First-principles data

compound  space group  system  theory  remark  result
polar orthorhombic (Pca21) Hf0.25Zr0.75O2 with La on 12.5% of the cation sites and compensating vacancies on 3.12% of the O sites  -  stress-free, one quasi-random Zr21Hf7La4O62 cell, uniform polarization reversal with oxygen crossing the cation planes, through Pbcm  r2SCAN+rVV10  this method missed its lab check; the polar phase is strongly distorted; includes an atom's hop to another site; real films switch at far lower fields  theoretical intrinsic coercivity from the steepest slope of the polarization-reversal path, forward 15.8 MV/cm; backward-switching intrinsic E_c, from the steepest gradient of the energy–polarization path 15.6 MV/cm
zircon-type ZrSiO4  -  F–H defect pair (F_{O}–H_{i}), -1 charge state, S = 1/2, symmetry close to C1  PBEsol on HSE06 geometries  -  spin population summed over all F atoms 0.02 electrons; spin population summed over all H atoms 0.04 electrons; spin population summed over all O atoms 0.18 electrons; spin population summed over all Si atoms 0.04 electrons; spin population summed over all Zr atoms 0.72 electrons
Si2CN4  Aea2, no. 41  Rh at the C position  G0W0@r2SCAN + r2SCAN relaxation energies  less sure for a partly filled d or f shell; the host's gap may be too narrow; not converged with the cell's size; not checked against measurements  (+/0) donor level above the valence band 2.25 eV
W diffusion along the (20-21)[1-210] symmetric tilt grain boundary in hcp Ru  -  -  RPBE  the same calculation in r2SCAN missed its lab check  E_m of the substitutional W–Ru vacancy pair along [1-210] 1.21 eV; E_m of the substitutional W–Ru vacancy pair along [10-1-4] 2.37 eV
zinc blende Si0.5Ge0.5  -  Ga–vacancy defect pair (Ga_{Si}–Vac_{Ge}), ordered alloy, total magnetic moment 1 μB for q = 0 and 2 μB for q = -1  HISS  the same atoms are lower as another defect; the spin is unsure  configuration coordinate displacement ΔQ for the 0/-1 transition 4.03 amu^½ Å; largest shift in atomic position between the relaxed 0 and -1 charge states 0.24 angstrom
the aqueous cleavage of the Ga-N bond of Ga(OH)F(H2O)-NHGa(OH)2(H2O) (a cluster model of GaN) by HF with H3O⁺  -  3 further explicit waters, etchant at 1 mol/L, its parts already together, a path on which the metal first binds the new group  ωB97M-V/C-PCM//B3LYP-D4  this method missed its lab check; includes the metal's uptake of water; the metal may hold too few waters; forms with a further bridge, which can be much lower, were left out  ΔG(separated reactants → reactant complex) at 25 °C -32.2 kJ mol⁻¹; ΔG of the intermediate vs. separated reactants (bond intact, new ligand other than H2O on the metal, 25 °C) -60.8 kJ mol⁻¹; ΔG_TS2 (Ga-N breaking + H transfer, T = 25 °C, relative to the free reactants) 20.3 kJ mol⁻¹; Gibbs free energy change from the separated reactants to the product complex at 25 °C -111.6 kJ mol⁻¹
ordered Hf0.5Zr0.5O2  Pc, no. 7  Mg–Ti defect pair (Mg_{Hf}–Ti_{Hf}), ordered alloy, ground-state structure in each charge state  DD-r2SCAN  not checked against measurements  lowest principal elastic dipole moment at charge 0 (positive sign: defect expands the lattice) -10.0 eV; intermediate eigenvalue of the elastic dipole tensor in charge state 0 (positive for lattice expansion) -4.4 eV; maximum eigenvalue of the elastic dipole tensor P_ij for q = 0 (positive = expansive) 3.8 eV
reaction Al(CH3)* → Al* + CH3* on Al/Rh-terminated RhAl(110) precovered with 5.9 Al(CH3) per nm²  -  surface cell area 1.01 nm²  rev-vdW-DF2  the barrier may be too high, as the path starts above the reactants' lowest state; the saddle has no imaginary mode on a rigid slab  transition-state Al–C bond length for the bond being broken 3.12 angstrom; q_Bader(ads) at the TS -0.18 e; ZPE correction to E_a,fwd -0.03 eV
first activated complex formed as HCl splits the indium–oxygen bond of InF2(H2O)-OIn(OH)2(H2O) (a cluster mimicking In2O3) in aqueous solution  -  3 further explicit waters, etchant at 1 mol/L, its parts already together, a path on which the metal first binds the new group; at this point: In-Cl forms  B3LYP-D4/C-PCM  -  angle of the bond being formed to the leaving-group bond 78 deg
hydroxylated α-Al2O3(0001) slab bearing 15.3 bridging OH per square nanometer of surface  -  band of the O-H stretch of weakly hydrogen-bonded OH bonded to two Al (3 modes per cell) at the reacting site after the step O-H* + HfBr4 → O-HfBr3* + HBr, cell area 1.4 nm²  PBEsol  such values missed their lab check in r2SCAN+rVV10; the product may have lower forms  mean harmonic wavenumber weighted by IR intensity 3500 cm^-1
aminated m-HfO2(001) (bridging NH2: 3.8 nm⁻², bridging OH: 3.8 nm⁻²)  -  band of the O-H stretch of hydrogen-bonded OH bonded to two Hf (the higher in wavenumber of 2 such; one mode per cell) at the reacting site after the step N-H* + HfCl4 → N-HfCl3* + HCl, cell area 1.1 nm²  PBEsol  not checked against measurements; the product may have lower forms; rough, from few k-points  in-plane IR intensity per cell (x + y) 3100 km/mol
Br in place of one Ti atom 2.8 Å below the Si/Ti-terminated C54-TiSi2(131) surface  -  axes a < b < c, Br relaxes off the site  rev-vdW-DF2  a host atom moved far off its site; metastable, as a structure with a displaced host atom lies over 1 eV lower  z(Br) − z(top atoms of clean surface) -1.92 angstrom; shift of Br from its lattice site 0.94 angstrom; distance between Br and the closest Si atom 2.45 angstrom; distance between Br and the closest Ti atom 2.51 angstrom; partial charge on Br from Bader analysis -0.64 e; largest atomic displacement in the host lattice 1.20 angstrom
zinc telluride (ZnTe)  F-43m, no. 216  interstitial hydrogen at the 30° Shockley partial with an zinc core, Burgers vector 1/6⟨112⟩, line along ⟨110⟩, glide plane (111), core structure: glide set, unreconstructed, one defect per 17.3 Å of line  HSE06 on r2SCAN geometries  the same calculation in r2SCAN missed its lab check in Si; includes the potential of a charged line, which depends on the cell  defect–dislocation interaction energy at E_F = E_g/2 above the VBM, attraction counted as positive, charge -1 at the core and +1 in bulk 1.96 eV; dislocation binding energy of the defect with charge -1, positive if attractive 2.00 eV
β-Ga2O3  C2/m, no. 12  Be–C defect pair (Be_{Ga}–C_{O}), charge-state-specific ground-state geometry  HSE06  not checked against measurements  relaxation volume in charge state +3 with the Fermi level at the valence band maximum 6.0 Å³; relaxation volume ΔV_rel of the +3 charge state, Fermi energy at the conduction band edge 28.2 Å³; change in formation energy per unit tensile biaxial strain in the (001) plane for charge state +3 with the Fermi level at the valence band maximum 102 meV/%; strain coefficient of the formation energy for uniaxial stress along [100], tension positive, charge state q = +3, E_F = VBM 125 meV/%
clean (-111)-oriented monoclinic ZrO2 surface  -  surface Zr atom (bonded to 6 O, and to C and F of the adsorbate; 1.3 Å below the adsorbate-free surface's top heavy atom) beside intact adsorbed hexafluorobutadiene, surface coverage 0.75 nm⁻²  PBEsol ΔSCF on r2SCAN+rVV10 geometries  its lab check passed, but had no case like this; at best metastable, as a reacted form is lower; less sure for a transition metal in a compound  Zr 3d5/2 BE shift from the substrate signal -0.29 eV
amorphous indium gallium zinc oxide with an atomic ratio of In:Ga:Zn = 1:4:1  -  O atom (bonded to 1 In and 2 Ga; 2.68 Å from the defect) at an O vacancy (charge 0; the missing O was bonded to 1 In and 2 Ga; nearest metals Ga at 1.8 Å, In at 1.8 Å, Ga at 2.6 Å, Ga at 3.3 Å and Ga at 3.3 Å)  r2SCAN  such values missed their lab check; a learned potential made the glass  ¹⁷O C_Q -4.47 MHz; asymmetry parameter of the nuclear quadrupole interaction 0.70
N-site-doped InN (P63mc, [O]/([O]+[N]) = 6.25%, N_O = 2.0×10²¹ cm⁻³)  -  neutral dopants in a periodic supercell, undoped r2SCAN lattice parameters, without SOC  HSE06 on r2SCAN geometries  this method missed its lab check  calculated energy gap change due to doping, between the band edges of host character -0.310 eV
HfSiO4  I41/amd, no. 141  Gd at the Si position  HSE06  not checked against measurements  lowest stable charge state -1 e
the aqueous cleavage of the In-As bond of InCl2(H2O)-AsH2 (a cluster model of InAs) by acid hydrolysis with H3O⁺  -  3 further explicit waters, etchant at 1 mol/L, hydrolysis  r2SCAN-D4/SMD//B3LYP-D4  this method missed its lab check; the change with temperature is unreliable; the metal has fewer neighbors than in many solids, so may react far more easily than its film; the metal may hold too few waters; ωB97M-V's barriers on metals are below measured ones  base-10 logarithm of the per-bond Eyring rate in s⁻¹ at 80 °C and an etchant concentration of 1 mol L⁻¹ 2.2; base-10 logarithm of the per-bond Eyring rate in s⁻¹ at 160 °C and an etchant concentration of 1 mol L⁻¹ 2.4
cation-deficient wurtzite AlN with 2.08% of cation sites vacant to compensate Hf on 6.25% of cation sites  -  biaxially strained (-2%) (0001) film, single Al44Hf3N48 SQS, coherent polarization reversal through the layered hexagonal phase  r2SCAN+rVV10  this method missed its lab check; real films switch at far lower fields  theoretical intrinsic coercivity from the steepest slope of the polarization-reversal path, forward 39.4 MV/cm; backward-switching intrinsic E_c, from the steepest gradient of the energy–polarization path 39.3 MV/cm
Si  Fd-3m  interstitial Mo at the 90° Shockley partial, Burgers vector 1/6⟨112⟩, line along ⟨110⟩, glide plane (111), core structure: glide set, with the single-period reconstruction, one defect per 15.4 Å of line  r2SCAN  not checked against measurements  charge transition level ε(+1/0) in the bulk, relative to the VBM 0.08 eV
W  Im-3m, no. 229  atomic oxygen adsorbed on the (110) surface, stepped (5 4 -1) surface without reconstruction, 11.6 Å terraces, step edges parallel to [1-11], O atoms 8.2 Å apart along the step, each bound at the step to 2 terrace and 1 step-bottom W atoms  PBEsol  -  vertical position with respect to the bulk-terminated step edge (positive upward) -1.05 angstrom; lateral distance from the unrelaxed step edge (positive towards the lower terrace) 3.11 angstrom; shortest O-W interatomic distance 2.00 angstrom
Si2N2O  Cmc21  Sc on Si's site, charge 0, spin 1/2, about C1 symmetry, nucleus: Si with 1 O at 1.62 Å and 3 N at 1.71 to 1.75 Å, 1.75 Å from the atom with the most spin  DD-PBE0 on HSE06 geometries  the isotropic part lacks core polarization  ²⁹Si Fermi contact term 28.4 MHz; ²⁹Si anisotropic HFCC A_aniso (A∥ = A_iso + 2A_aniso) 0.17 MHz
gaseous SbMe2Ph  -  name: dimethyl(phenyl)antimony  binary-encounter-Bethe (BEB) theory on Hartree-Fock orbitals with an ωB97M-V threshold  this method missed its lab check  peak electron-impact TICS 23.2 Å²
Re_2 cluster on α-cristobalite SiO2(101) (2.4 OSiMe3/nm², 2.4 OH/nm²)  -  lowest-energy structure found, unreacted with the surface  rev-vdW-DF2  the same calculation in r2SCAN+rVV10 missed its lab check; an atom lies within the surface; may include a change of the surface itself; rests on an intact structure that is metastable against reacting with the surface  energy released per atom when isolated adatoms aggregate into the cluster (positive if exothermic) 2.35 eV; dissociation energy for loss of one atom as an isolated adatom 4.69 eV
third intermediate along the aqueous H3PO4 etching pathway of silicon nitride, modeled as Si-N bond cleavage in the SiF3-NHSiH3 cluster  -  6 further explicit waters, etchant at 1 mol/L, associative path; at this point: adduct  ωB97M-V/SMD//B3LYP-D4  -  Si-N WBO (bond to leaving group) 0.44; IAO atomic charge at the Si centre 1.94 e; charge of the departing N atom in the intrinsic atomic orbital basis -0.93 e
gas-phase oxidative-addition pathway from IrCl(CO)2 + HI to IrHClI(CO)2  -  -  ωB97M-V//ωB97X-D3(BJ)  this method missed its lab check on transition metals' reaction enthalpies  Δ_rH(298 K) -128.0 kJ mol⁻¹; reaction Gibbs free energy (T = 100 °C, p = 1 bar) -74.0 kJ mol⁻¹; reaction Gibbs free energy (T = 200 °C, p = 1 bar) -59.3 kJ mol⁻¹; reaction Gibbs free energy (T = 300 °C, p = 1 bar) -44.7 kJ mol⁻¹; reaction Gibbs free energy (T = 400 °C, p = 1 bar) -30.1 kJ mol⁻¹
amorphous In-Ga-Zn oxide (In:Ga:Zn = 1:2:1)  -  Ga atom (bonded to 4 O; 4.00 Å from the defect) at interstitial H (charge -1; as a hydroxyl; nearest metals Ga at 2.3 Å, Ga at 2.4 Å, In at 2.5 Å, Ga at 2.6 Å and In at 2.9 Å)  r2SCAN  such values missed their lab check; a learned potential made the glass; metals trap two of the electrons, and in HSE06 such forms are almost never as stable as charge +1; includes a lasting rearrangement of the glass  ⁷¹Ga NMR quadrupolar coupling parameter C_Q 12.9 MHz; asymmetry parameter of the nuclear quadrupole interaction 0.75
anatase TiO2  I41/amd, no. 141  N at the O position, spin state with total moment 0 μB for defect charge +1 and 1 μB for defect charge 0, metastable form of the defect at charge +1  DD-r2SCAN  one charge is never the lowest (negative U); a lower electronic state was found; the host also self-traps holes; such barriers missed their lab check, and real ones can be far lower  ΔE_b for hole capture, q = 0 (classical, from potential energy curves along the configuration coordinate) 0.01 eV; ΔE_b for h⁺ capture (Marcus), initial charge state 0 0.02 eV
the gas-phase oxidative addition PtCl2(CO) + SiHCl3 → PtH(SiCl3)Cl2(CO)  -  -  CCSD(T)//ωB97X-D3(BJ)  the same calculation in ωB97M-V missed its lab check on transition metals' reaction enthalpies; a species has a lower, rearranged form  Δ_rH(298 K) -120.4 kJ mol⁻¹
diamond (C)  -  substitutional Ti, total spin moment of 0 μB in the 0 charge state and 1 μB in the -1 charge state  DD-r2SCAN + one-dimensional multiphonon theory with HSE06 coupling  from an extrapolated curve; depends on where the coupling is taken; such values missed their lab check badly, and real capture can be far faster  direct nonradiative multiphonon electron capture cross section at T = 300 K, initial charge state 0 3.7e-19 cm²
gas-phase reaction SiH2I2 + H2O2 → SiHI2OOH + H2  -  -  ωB97M-V//ωB97X-D3(BJ)  -  Eckart tunneling coefficient of the highest-lying transition state at 100 °C 4.4; Eckart tunneling coefficient of the highest-lying transition state at 200 °C 2.3; Eckart tunneling coefficient of the highest-lying transition state at 300 °C 1.7; Eckart tunneling coefficient of the highest-lying transition state at 400 °C 1.5